{"compound": "AsClNbO5Rb", "space_group": "P4/nmm", "method": "hybrid DFT (HSE06)", "calculated bandgap energy [eV]": 4.7}
{"compound": "O7Sr2Ta2", "space_group": "Cmcm", "lab value": "band gap 4.5 eV", "method": "evGW0", "calculated bandgap energy [eV]": 5.4}
{"compound": "LaAgCdAs2", "space_group": "P3m1", "method": "hybrid DFT (HSE06)", "calculated bandgap energy [eV]": 1.0}
{"compound": "Cu2ZnSnTe2Se2", "space_group": "P1", "method": "hybrid DFT (HSE06)", "calculated bandgap energy [eV]": 0.8}
{"compound": "Fe5Ga3Si2", "space_group": "Cmcm", "method": "DFT (r2SCAN)", "calculated bandgap energy [eV]": 0.0}
{"compound": "O9Sr2V3", "space_group": "Cc", "method": "r²SCAN+U+rVV10", "calculated bandgap energy [eV]": 1.5}
{"compound": "C2NbV2", "space_group": "R-3m", "method": "DFT (r2SCAN)", "calculated bandgap energy [eV]": 0.0}
{"compound": "BeGe2N4Zn", "space_group": "Pc", "method": "an optimally tuned hybrid with spin-orbit coupling", "calculated bandgap energy [eV]": 4.4}
{"compound": "AlBCaO4", "space_group": "Ccc2", "method": "hybrid DFT (HSE06)", "calculated bandgap energy [eV]": 6.6}
{"compound": "BLaN2", "space_group": "P-1", "method": "an optimally tuned hybrid with spin-orbit coupling", "calculated bandgap energy [eV]": 3.4}
{"compound": "HgGa4Sb4Te", "space_group": "R3m", "method": "hybrid DFT (HSE06)", "calculated bandgap energy [eV]": 0.5}
{"compound": "NaReO4", "space_group": "I41/a", "method": "hybrid DFT (HSE06)", "calculated bandgap energy [eV]": 5.0}
{"compound": "MgO2Rb2", "space_group": "Ibam", "method": "DFT (r2SCAN)", "calculated bandgap energy [eV]": 3.2}
{"compound": "O32Sr16V7W", "space_group": "P-1", "method": "r²SCAN+U", "calculated bandgap energy [eV]": 0.0}
{"compound": "hexagonal Ge2Sb2Te5", "space_group": "P-3m1", "lab value": "optical gap 0.5 eV (hexagonal)", "method": "HSE06+D3", "calculated bandgap energy [eV]": 0.3}
{"compound": "O49W18", "space_group": "P2/m", "method": "DFT (r2SCAN)", "calculated bandgap energy [eV]": 0.0}
{"compound": "Ag3AsSe3", "space_group": "R3c", "method": "DD-RSH-CAM with spin-orbit coupling", "calculated bandgap energy [eV]": 1.4}
{"compound": "HgO2Rb2", "space_group": "I4/mmm", "method": "hybrid DFT (HSE06)", "calculated bandgap energy [eV]": 3.5}
{"compound": "Ag8As7InSe16", "space_group": "P-1", "system": "nonmagnetic calculation", "method": "r²SCANh", "calculated bandgap energy [eV]": 1.0}
{"compound": "Cu4Li5P6", "space_group": "Immm", "method": "DFT (r2SCAN)", "calculated bandgap energy [eV]": 0.0}
{"compound": "CdMg2S2Se", "space_group": "Cmc2_1", "method": "G0W0 with spin-orbit coupling", "calculated bandgap energy [eV]": 4.1}
{"compound": "Ca2O5Sc2", "space_group": "C2/m", "method": "hybrid DFT (HSE06)", "calculated bandgap energy [eV]": 5.1}
{"compound": "Ag2Al2SeTe3", "space_group": "C2", "method": "an optimally tuned hybrid with spin-orbit coupling", "calculated bandgap energy [eV]": 2.5}
{"compound": "Al35As36P", "space_group": "P-3m1", "method": "DFT (r2SCAN)", "calculated bandgap energy [eV]": 0.0}
{"compound": "Nd2O7Zr2", "space_group": "Fd-3m", "method": "DD-r²SCANH", "remark": "4f levels left out", "calculated bandgap energy [eV]": 6.0}
{"compound": "KCrF6", "space_group": "R-3", "method": "r²SCAN+U", "calculated bandgap energy [eV]": 0.8}
{"compound": "Se3Y2", "space_group": "R-3m", "method": "hybrid DFT (HSE06)", "calculated bandgap energy [eV]": 2.5}
{"compound": "Zn4P6ON12", "space_group": "I-43m", "method": "hybrid DFT (HSE06)", "calculated bandgap energy [eV]": 4.7}
{"compound": "Hf5N4", "space_group": "C2/m", "method": "hybrid DFT (HSE06)", "calculated bandgap energy [eV]": 0.0}
{"compound": "AgGa2AsSe2", "space_group": "I-4m2", "method": "r²SCAN+rVV10", "calculated bandgap energy [eV]": 0.3}
{"compound": "La3RhO6", "space_group": "R-3", "method": "hybrid DFT (HSE06)", "calculated bandgap energy [eV]": 3.3}
{"compound": "Ag2ZnSnS4", "space_group": "I-42m", "method": "DD-r²SCANH with spin-orbit coupling", "calculated bandgap energy [eV]": 1.5}